When Sn on Hf's site next to W on Hf's site in monoclinic HfO2 (P21/c) (charge +1, spin 1/2, about C1 symmetry, nucleus: O with 1 W at 1.93 Å and 2 Hf at 2.17 Å, 1.93 Å from the atom with the most spin) is calculated with DD-PBE0 on HSE06 geometries (remark: the sign means little, as η is near 1), the C_Q(¹⁷O) is 2.51 MHz.